DFT results

Calculations on neutral Hg_S in ordered Hg0.25Zn0.75S0.25Te0.75 in P3m1, No. 156 (32-atom cell, from the pure elements) with MACE-MPA-0 (machine-learned potential) yield a defect formation enthalpy ΔH_f of 2.10 eV.